TMS-functionalized amorphous SiO2 with 2.1 O-TMS groups/nm² and 2.1 OH groups/nm², etch step (*O)3Si(OSi(CH3)3) + H2O(g) → (*O)3Si(OH) + Si(CH3)3(OH)(g) (H2O replacing OSi(CH3)3), at the silicon atom originally bound to oxygen at 1.59, 1.61, 1.65 and 1.65 Å, with the 1.59 Å bond being cleaved, 1.45 nm² slab model by HSE06-D3(BJ)//r2SCAN+rVV10 with a CCSD(T) cluster correction (remark: not checked against measurements; one patch of a glass that a learned potential made; one site of one small amorphous model) → ΔE_ads prior to reaction (< 0 when bound) -0.29 eV, E(separated products) − E(separated reactants) 0.37 eV, ΔE (separated reactants → adsorbed products) -0.17 eV, E_des of the gaseous product 0.54 eV
hydroxylated m-HfO2(-111) (2.3 terminal OH nm⁻², 2.3 bridging OH nm⁻²), reaction O-Hf(NEtMe)3* + O → O-HfO(NEtMe)2* + NEtMe (ligand's substitution by a radical; following O-H* + Hf(NEtMe)4 → O-Hf(NEtMe)3* + HNEtMe; the grafted Hf is bonded to two O of the surface), in-plane supercell area 1.31 nm² by RPBE//r2SCAN+rVV10 (remark: not checked against measurements; an electron probably moves on adsorption; its electronic state is in doubt; the surface has already gained unpaired spins) → adsorption energy of the reactant before it reacts (negative values mean binding) -1.77 eV
pristine Ni(111) surface, etch step HF(g) → F (on 3 Ni) + H (on 3 Ni) (HF breaking its H-F bond), 0.83 nm² slab cell by rev-vdW-DF2//r2SCAN+rVV10 (remark: not checked against measurements) → ΔE_ads before reaction (negative if bound) -0.12 eV, reaction energy referenced to the separated reactants -0.64 eV
F-terminated Si0.5Ge0.5(100)-(2×1) surface with one F per dimer atom, etch step (*Si)SiF3 + F2(g) → *SiF + SiF4(g) (F2 breaking the last Si-Si back bond; once the site has reacted with 2 F2), one Si at the site starts with bonds of 1.56, 1.59 and 1.60 Å to F and 2.34 Å to another Si, simulation cell of 1.22 nm² by ωB97M-V//r2SCAN+rVV10 (remark: not checked against measurements; one random arrangement of the alloy) → ΔE_ads before reaction (negative if bound) -0.15 eV
clean Ge(111)-2×2 with adatoms, reaction SiHCl3(g) → SiCl3* + H* (dissociative adsorption; SiCl3 goes to the Ge rest atom and H to the Ge adatom) at an adatom and the nearest rest atom (bare Ge and bare Ge), 1.66 nm² cell by RPBE//r2SCAN+rVV10 (remark: not checked against measurements) → adsorption energy of the reactant before it reacts (negative values mean binding) 0.21 eV, energy of reaction, from isolated reactants to product 0.78 eV, best-site reaction energy, separated reactants to product (best of the sites found) -0.34 eV
chlorine-treated α-Al2O3(0001) carrying 5.1 terminal Cl/nm² and 5.1 bridging OH/nm², reaction O-H* + AlMe2(OiPr) → O-AlMe(OiPr)* + CH4 (first ligand exchange), in-plane supercell area 1.37 nm² by r2SCAN+rVV10 (remark: not checked against measurements) → adsorption energy of the reactant before it reacts (negative values mean binding) -1.40 eV, energy of reaction between isolated reactants and isolated products -2.35 eV, reaction energy ΔE, separated reactants → separated products, at the most favorable site found -2.80 eV, ΔE_rxn from the separated reactants to the adsorbed products, prior to desorption -2.45 eV, ΔE_des of the gaseous product 0.10 eV
H-terminated Si(100)-(2×1) with one H per dimer atom, reaction Si-H* + B(OEt)3 → Si-B(OEt)2* + EtOH (ligand exchange on a hydrogen-ended surface), A_cell = 1.18 nm² by RPBE//r2SCAN+rVV10 (remark: not checked against measurements) → ΔE_ads of the pre-reaction complex (negative when bound) 0.37 eV, E(separated products) − E(separated reactants) 1.40 eV, ΔE_rxn (separated reactants → separated products, best site found) 1.27 eV, energy of the adsorbed products relative to the separated reactants, prior to desorption 1.84 eV, energy required to desorb the gaseous product -0.44 eV
β-ZrF4(100) with one added ZrF4 unit, ligand transfer F* + HBr → Br* + HF, which hands Br to the added Zr atom (originally bonded to 6 F), 1.54 nm² cell by rev-vdW-DF2//r2SCAN+rVV10 (remark: not checked against measurements) → ΔE_ads before reaction (negative if bound) -0.41 eV, E_rxn, isolated reactants to isolated products 0.31 eV, ΔE_rxn (separated reactants → adsorbed products, before desorption) -0.16 eV, energy change on desorption of the gaseous product 0.47 eV